First-principles data

r2SCAN predicts that SrAu4 [#139] has an optical dielectric constant (real part, 633 nm) of -2.3 and an imaginary permittivity ε″ at 633 nm of 16.
r2SCAN predicts that Rh2PtZn3 [#123] has an optical dielectric constant (real part, 633 nm) of -2.7 and an imaginary permittivity ε″ at 633 nm of 18.
r2SCAN predicts that ScPdSn [#190] has an optical dielectric constant (real part, 633 nm) of 7.3 and an imaginary permittivity ε″ at 633 nm of 24.
r2SCAN predicts that NbMn4Pt [#216] has an optical dielectric constant (real part, 633 nm) of -0.25 and an imaginary permittivity ε″ at 633 nm of 34.
r2SCAN predicts that Sc6MgRu5 [#71] has an optical dielectric constant (real part, 633 nm) of 1.5 and an imaginary permittivity ε″ at 633 nm of 15.
r2SCAN gives LaY3B24 [#123] an optical dielectric constant (real part, 633 nm) of 1.2 and an imaginary permittivity ε″ at 633 nm of 1.1.
r2SCAN gives BaPt2AlSn [#11] an optical dielectric constant (real part, 633 nm) of -6.0 and an imaginary permittivity ε″ at 633 nm of 14.
r2SCAN gives FeRhIr [#107] an optical dielectric constant (real part, 633 nm) of -21 and an imaginary permittivity ε″ at 633 nm of 39.